{"formula": "oxygen at the coincidence-lattice interface between Ru(0001) and the N-terminated (0001) face of WC-type TaN", "case": "one solute atom per 1.01 nm², matched at 16:13 surface cells, rotated by 13.9°, TaN strained by 2.2% and 2.2%", "xc": "RPBE", "remark": "the same calculation in r2SCAN missed its lab check; an idealized interface, with no sites tried inside the TaN; the fracture surfaces are metastable", "change in ideal work of separation per segregant atom, Rice-Wang thermodynamic model, segregant on the TaN fracture surface (negative if embrittling) [eV]": -2.97}
{"formula": "amorphous indium gallium zinc oxide with an atomic ratio of In:Ga:Zn = 2:1:3", "case": "Ga atom (bonded to 4 O; 2.76 Å from the defect) at interstitial H (charge -1; as a hydroxyl; nearest metals Ga at 2.4 Å, Zn at 2.5 Å, Zn at 2.5 Å, In at 2.5 Å and Zn at 2.6 Å)", "xc": "HSE06 on r2SCAN geometries", "remark": "such values missed their lab check; a learned potential made the glass; it may ionize in a larger cell; metals trap two of the electrons, and in HSE06 such forms are almost never as stable as charge +1; includes a lasting rearrangement of the glass", "C_Q (e²qQ/h) of ⁷¹Ga [MHz]": 18.3}
{"formula": "monoclinic (P21/c) ZrO2 with Sc on 12.5% of the cation sites and Ta on 12.5% of the cation sites", "case": "stress-free, one quasi-random Zr24Sc4Ta4O64 cell", "xc": "LDA", "⟨ε^S⟩, static relative permittivity": 20.0, "lowest principal static κ at fixed strain": 16.2, "intermediate principal value of the clamped static dielectric tensor": 20.9, "highest principal static k value at fixed strain": 22.9}
{"formula": "[In(H2O)6]³⁺(aq) + SO4²⁻(aq) ⇌ [In(SO4)(H2O)5]⁺(aq) + H2O", "case": "ligand, in any protonation state: sulfate", "xc": "PBE0-D3(BJ)/SMD//B3LYP-D4 with 12 explicit outer waters", "remark": "the same calculation in ωB97M-V/SMD missed its lab check; the method's mean absolute error on like measurements is 2.2 log units", "lg K for complex formation at 25 °C": 7.9}